Within r2SCAN, Pd4Cu3Al (I4/mmm) is found to have an imaginary part of the interband dielectric function at 0.5 eV of 43, an imaginary part of the interband dielectric function at 0.75 eV of 40, an imaginary part of the interband dielectric function at 1 eV of 38, an imaginary part of the interband dielectric function at 1.25 eV of 32, an imaginary part of the interband dielectric function at 1.5 eV of 26 and an imaginary part of the interband dielectric function at 2 eV of 17. UMn₄Al₈ (I4/mmm) was studied in r2SCAN, where its imaginary part of the interband dielectric function at 0.5 eV equals 70, its imaginary part of the interband dielectric function at 0.75 eV equals 54, its imaginary part of the interband dielectric function at 1 eV equals 40, its imaginary part of the interband dielectric function at 1.25 eV equals 29, its imaginary part of the interband dielectric function at 1.5 eV equals 22 and its imaginary part of the interband dielectric function at 2 eV equals 18. YFe₂B₂ (I4/mmm) was studied in r2SCAN, where its imaginary part of the interband dielectric function at 3 eV equals 14 and its imaginary part of the interband dielectric function at 5 eV equals 9.6. Ti₄InGaN₂ (P6̄m2) was studied in r2SCAN, where its imaginary part of the interband dielectric function at 3 eV equals 13 and its imaginary part of the interband dielectric function at 5 eV equals 12. Within r2SCAN, ScMoGe (Pnma) is found to have an imaginary part of the interband dielectric function at 0.5 eV of 31, an imaginary part of the interband dielectric function at 0.75 eV of 24, an imaginary part of the interband dielectric function at 1 eV of 28, an imaginary part of the interband dielectric function at 1.25 eV of 26, an imaginary part of the interband dielectric function at 1.5 eV of 22 and an imaginary part of the interband dielectric function at 2 eV of 23. Sc₃Ag₂Al (Cmmm) was studied in r2SCAN, where its imaginary part of the interband dielectric function at 0.5 eV equals 44, its imaginary part of the interband dielectric function at 0.75 eV equals 29, its imaginary part of the interband dielectric function at 1 eV equals 19, its imaginary part of the interband dielectric function at 1.25 eV equals 18, its imaginary part of the interband dielectric function at 1.5 eV equals 18 and its imaginary part of the interband dielectric function at 2 eV equals 14. Fe₇Zn (Fm3̄m) was studied in r2SCAN, where its imaginary part of the interband dielectric function at 0.5 eV equals 173, its imaginary part of the interband dielectric function at 0.75 eV equals 58, its imaginary part of the interband dielectric function at 1 eV equals 30, its imaginary part of the interband dielectric function at 1.25 eV equals 23, its imaginary part of the interband dielectric function at 1.5 eV equals 22 and its imaginary part of the interband dielectric function at 2 eV equals 17. MgMoRh₆ (P4/mmm) was studied in r2SCAN, where its imaginary part of the interband dielectric function at 3 eV equals 21 and its imaginary part of the interband dielectric function at 5 eV equals 6.1. Ba₄SnP (P4/mmm) was studied in r2SCAN, where its imaginary part of the interband dielectric function at 3 eV equals 10 and its imaginary part of the interband dielectric function at 5 eV equals 5.2. ZrRu₅Ga₄ (P4/mmm) was studied in r2SCAN, where its imaginary part of the interband dielectric function at 3 eV equals 16 and its imaginary part of the interband dielectric function at 5 eV equals 8.9. LaNiGe3 (I4mm) was studied in r2SCAN, where its imaginary part of the interband dielectric function at 0.5 eV equals 44, its imaginary part of the interband dielectric function at 0.75 eV equals 31, its imaginary part of the interband dielectric function at 1 eV equals 36, its imaginary part of the interband dielectric function at 1.25 eV equals 31, its imaginary part of the interband dielectric function at 1.5 eV equals 37 and its imaginary part of the interband dielectric function at 2 eV equals 26. Within r2SCAN, SrCo4Al8 (I4/mmm) is found to have an imaginary part of the interband dielectric function at 0.5 eV of 75, an imaginary part of the interband dielectric function at 0.75 eV of 45, an imaginary part of the interband dielectric function at 1 eV of 29, an imaginary part of the interband dielectric function at 1.25 eV of 27, an imaginary part of the interband dielectric function at 1.5 eV of 24 and an imaginary part of the interband dielectric function at 2 eV of 15. half-Heusler ZrNiBi was studied in r2SCAN, where its imaginary part of the interband dielectric function at 0.5 eV equals 9.0, its imaginary part of the interband dielectric function at 0.75 eV equals 6.9, its imaginary part of the interband dielectric function at 1 eV equals 6.8, its imaginary part of the interband dielectric function at 1.25 eV equals 7.5, its imaginary part of the interband dielectric function at 1.5 eV equals 5.2 and its imaginary part of the interband dielectric function at 2 eV equals 11. Y₄Pd₂Zn (R3̄m) was studied in r2SCAN, where its imaginary part of the interband dielectric function at 0.5 eV equals 89, its imaginary part of the interband dielectric function at 0.75 eV equals 68, its imaginary part of the interband dielectric function at 1 eV equals 36, its imaginary part of the interband dielectric function at 1.25 eV equals 21, its imaginary part of the interband dielectric function at 1.5 eV equals 12 and its imaginary part of the interband dielectric function at 2 eV equals 7.9. YbCo2Al8 (Pbam) was studied in r2SCAN, where its imaginary part of the interband dielectric function at 0.5 eV equals 54, its imaginary part of the interband dielectric function at 0.75 eV equals 38, its imaginary part of the interband dielectric function at 1 eV equals 32, its imaginary part of the interband dielectric function at 1.25 eV equals 32, its imaginary part of the interband dielectric function at 1.5 eV equals 29 and its imaginary part of the interband dielectric function at 2 eV equals 25. Within r2SCAN, ScIrPdGa (I4̄m2) is found to have an imaginary part of the interband dielectric function at 3 eV of 12 and an imaginary part of the interband dielectric function at 5 eV of 12. La₂CoGa (Cmcm) was studied in r2SCAN, where its imaginary part of the interband dielectric function at 0.5 eV equals 88, its imaginary part of the interband dielectric function at 0.75 eV equals 64, its imaginary part of the interband dielectric function at 1 eV equals 49, its imaginary part of the interband dielectric function at 1.25 eV equals 37, its imaginary part of the interband dielectric function at 1.5 eV equals 25 and its imaginary part of the interband dielectric function at 2 eV equals 19. CoNi₃ (I4/mmm) was studied in r2SCAN, where its imaginary part of the interband dielectric function at 0.5 eV equals 59, its imaginary part of the interband dielectric function at 0.75 eV equals 48, its imaginary part of the interband dielectric function at 1 eV equals 33, its imaginary part of the interband dielectric function at 1.25 eV equals 28, its imaginary part of the interband dielectric function at 1.5 eV equals 29 and its imaginary part of the interband dielectric function at 2 eV equals 25. Within r2SCAN, Zr₅Zn₄Si₄ (I4/m) is found to have an imaginary part of the interband dielectric function at 3 eV of 18 and an imaginary part of the interband dielectric function at 5 eV of 13. Within r2SCAN, Sc₂RuZn₃ (R3̄m) is found to have an imaginary part of the interband dielectric function at 3 eV of 12 and an imaginary part of the interband dielectric function at 5 eV of 6.6. La₂GaSi₂ (C2/m) was studied in r2SCAN, where its imaginary part of the interband dielectric function at 0.5 eV equals 48, its imaginary part of the interband dielectric function at 0.75 eV equals 36, its imaginary part of the interband dielectric function at 1 eV equals 29, its imaginary part of the interband dielectric function at 1.25 eV equals 24, its imaginary part of the interband dielectric function at 1.5 eV equals 19 and its imaginary part of the interband dielectric function at 2 eV equals 19. MgAg₆Au₅ (C2/m) was studied in r2SCAN, where its imaginary part of the interband dielectric function at 0.5 eV equals 109, its imaginary part of the interband dielectric function at 0.75 eV equals 36, its imaginary part of the interband dielectric function at 1 eV equals 16, its imaginary part of the interband dielectric function at 1.25 eV equals 9.8, its imaginary part of the interband dielectric function at 1.5 eV equals 6.0 and its imaginary part of the interband dielectric function at 2 eV equals 2.6. Within r2SCAN, YAg₂Al₂ (P4/nmm) is found to have an imaginary part of the interband dielectric function at 3 eV of 10 and an imaginary part of the interband dielectric function at 5 eV of 6.3. Within r2SCAN, FeCo3Al4 (P4/mmm) is found to have an imaginary part of the interband dielectric function at 3 eV of 9.6 and an imaginary part of the interband dielectric function at 5 eV of 10.